First-principles data

[r²SCAN] Ta diffusion along the Σ3 (111)[1-10] symmetric tilt grain boundary in bcc Mo (remark: this method missed its lab check): Em of the substitutional Ta–Mo vacancy pair along [1-10] = 1.43 eV, Em of the substitutional Ta–Mo vacancy pair along [11-2] = 1.43 eV, Em(Ta_i) along [1-10], interstitial or interstitialcy = 2.15 eV, Em(Ta_i) along [11-2], interstitial or interstitialcy = 2.15 eV